First-principles data

With r²SCAN, we obtain for Ta₉VMo₆ intermetallic in Cm (distant dopant pair) a minimum V–V separation of 5.253 Å.